Computed values

When the Re self-interstitial in orthorhombic Al6Re [Cmcm] is calculated with RPBE + transition-state theory with r2SCAN vibrations (remark: the same calculation in r2SCAN missed its lab check on diffusion in compounds; a lower path may exist), the log10(D_defect,a / cm² s⁻¹) at 300 °C is -13.6.